Calculated properties

[DFT-r2SCAN] Ni3Co3Sn2 (Pmm2): calculated E_gap = 0.00 eV